Task: estimate the ωB97M-V/SMD//B3LYP-D4 with 12 explicit outer waters plus a DLPNO-CCSD(T) correction found without them result for the aqueous equilibrium [Pt(C5H7O2)(H2O)2]⁺ ⇌ [Pt(C5H7O2)(OH)(H2O)] + H⁺ (ligand, in any protonation state: acetylacetonate) (remark: the same calculation in ωB97M-V/SMD missed its lab check; the method's mean absolute error on like measurements is 1.9 log units).
Answer: pK_a at 25 °C 3.8